the gas-phase dissociative ionization e⁻ + Mg(allyl)2 → Mg(allyl)⁺ + allyl + 2 e⁻ was studied in B2GP-PLYP-D3(BJ)//ωB97X-D3(BJ) (remark: not checked against measurements), where its thermodynamic threshold energy at 0 K equals 8.84 eV.